Simulation summary

Crystal & Symmetry & System & Method & Proportion of states on the magnetic ions at that gap's poorer edge [%] \\
\hline
La2NiGaO6 & P21/c & double counting: following, kelvin: 600 & PBEsol+DMFT at 600 K & 0.0 \\
CrVO3 & R-3 & double counting: following, kelvin: 600 & PBEsol+DMFT at 600 K & 73 \\
BaCrTeO$_{6}$ & No. 9 & double counting: following, kelvin: 600 & PBEsol+DMFT at 600 K & 72 \\
delafossite AgFeO2 & R-3m & - & PBEsol+DMFT at 600 K & 6 \\
KNiO$_{2}$ & No. 12 & double counting: following, kelvin: 600 & PBEsol+DMFT at 600 K & 47 \\
Li$_{3}$Ni$_{2}$SbO$_{6}$ & No. 12 & - & PBEsol+DMFT at 600 K & 0.0 \\
ZnV$_{2}$O$_{4}$ & No. 88 & double counting: following, kelvin: 600 & PBEsol+DMFT at 600 K & 87 \\
CaMn2P2 & P-3m1 & double counting: following, kelvin: 600 & PBEsol+DMFT at 600 K & 30 \\
Mn$_{3}$InO$_{5}$ & No. 160 & double counting: following, kelvin: 600 & PBEsol+DMFT at 600 K & 0.0 \\
Na$_{2}$FeO$_{3}$ & No. 12 & double counting: following, kelvin: 600 & PBEsol+DMFT at 600 K & 42 \\
Zn$_{3}$Al$_{2}$CrO$_{8}$ & No. 12 & double counting: following, kelvin: 600 & PBEsol+DMFT at 600 K & 0.0 \\